First-principles data

a free-standing (101) film of 4 cation layers cut from polar orthorhombic (Pca21) HfO2, polar axis c, bare by r2SCAN on r2SCAN+rVV10 geometries (remark: not checked against measurements) → parent-crystal ΔE vs. bulk monoclinic (P21/c) 61.7 meV per cation, vacuum level step across the film (positive-polarization side minus negative-polarization side) -1.14 eV
cubic-derived (Fm-3m) ZrO$_2$ (110) film with 8 layers of metal ions and vacuum on both sides, bare by LDA on r2SCAN+rVV10 geometries (remark: not checked against measurements) → parent-crystal ΔE vs. bulk monoclinic (P21/c) 94.9 meV per cation
isolated slab with 5 metal-atom layers built from bulk antipolar Pbca Hf$_{0.5}$Zr$_{0.5}$O$_2$ in the (201) orientation, indexed on a 10.0 × 5.2 × 5.1 Å cell, Hf and Zr in alternate planes, bare by r2SCAN on r2SCAN+rVV10 geometries (remark: not checked against measurements) → parent-crystal ΔE vs. bulk monoclinic (P21/c) 40.9 meV per cation